PET-OMat-S (machine-learned potential) gives V2Mn2C3 (#12) a lowest q = 0 optical phonon frequency ν_opt (minus sign if imaginary) of 217.1 1/cm.

PET-MAD-S 1.6 (machine-learned potential) gives BaRh2Sb2 (#139) a lowest q = 0 optical phonon frequency ν_opt (minus sign if imaginary) of 73.56 1/cm.

DFT-PBEsol gives chalcopyrite magnesium silicon nitride a lowest q = 0 optical phonon frequency ν_opt (minus sign if imaginary) of 292.0 1/cm, a ⟨ε_∞⟩ of 4.482, a mean long-wavelength refractive index of 2.117 and a birefringence (n_e − n_o) of 0.077.

DFT (r2SCAN) predicts that AuCd2InS4 (#121) has a lowest q = 0 optical phonon frequency ν_opt (minus sign if imaginary) of -29.06 1/cm.

EAM (force field) predicts that AuNi4 (#71) has a lowest q = 0 optical phonon frequency ν_opt (minus sign if imaginary) of 76.94 1/cm.

PET-OMat-S (machine-learned potential) predicts that W2AuSe4 (#227) has a lowest q = 0 optical phonon frequency ν_opt (minus sign if imaginary) of -185.1 1/cm.

DFT-PBEsol predicts that ScW5 (#12) has a lowest q = 0 optical phonon frequency ν_opt (minus sign if imaginary) of 124.9 1/cm.

DFT (LDA) gives LaCoSn (#129) a lowest q = 0 optical phonon frequency ν_opt (minus sign if imaginary) of 54.61 1/cm.